First-principles data

Formula, Symmetry, Case, Method, Mean outward shift of the defect site's first shell of neighbours [Å], Largest shift of a host atom [Å]
MnP2O6, P-31m, "neutral P vacancy, 27-atom cell", GGA-PBEsol, 0.146, 0.445
trigonal Mo2Se3Te, P3m1, "neutral selenium vacancy (V_Se) (site 1 of 3), 24-atom simulation cell", PBE+D3(BJ), -0.038, 0.043
monoclinic Ti2ZrHfO8, Pm, "neutral oxygen vacancy (V_O) (site 1 of 8), 24-atom simulation cell", GGA-PBE, -0.023, 0.162
rhombohedral Ge7Si3, R3m, "neutral germanium-on-silicon antisite defect (Ge_Si) (site 2 of 3), 30-atom simulation cell", GGA-PBE, 0.044, 0.045
In2Ga2SSe3, P3m1, "neutral Ga vacancy (next to 1 Ga and 3 Se), 32-atom cell", PBE+D3(BJ), 0.105, 1.059
trigonal InGaAsSb, P3m1, "neutral indium-on-antimony antisite defect (In_Sb) (next to 3 Ga and 1 In), 36-atom simulation cell", GGA-PBE, -0.038, 0.053
cubic Zn3MgO4, Pm-3m, "neutral oxygen vacancy (V_O) (next to 6 Zn), 32-atom simulation cell", GGA-PBE, -0.070, 0.070
4H-ZnS, P63mc, "neutral S vacancy (site 1 of 2), 32-atom cell", GGA-PBEsol, -0.214, 0.547
tetragonal Al3CuNiPt, I4/mmm, "neutral aluminum-on-copper antisite defect (Al_Cu), 24-atom simulation cell", GGA-PBEsol, 0.033, 0.113
tetragonal MnMg3Te4, P-4m2, "neutral manganese vacancy (V_Mn), 32-atom simulation cell", GGA-PBE, 0.002, 0.100
sulvanite copper niobium sulfide, -, "neutral niobium vacancy (V_Nb), 32-atom simulation cell", GGA-PBEsol, -0.146, 0.155
tetragonal ZnMgO2, P-4m2, "neutral oxygen vacancy (V_O), 32-atom simulation cell", GGA-PBEsol, -0.100, 0.238